| formula | symmetry | case | theory | remark | band gap at the r2SCAN maximum stress [eV] |
|---|---|---|---|---|---|
| AlAs | F-43m | under a constant hydrostatic pressure of 4 GPa, in tension along [100], other stresses relaxed, stress and strain counted from the hydrostatic state | HSE06 on r2SCAN geometries | past the first instability in r2SCAN; on a coarse k-mesh that may miss the band edges | 0.00 |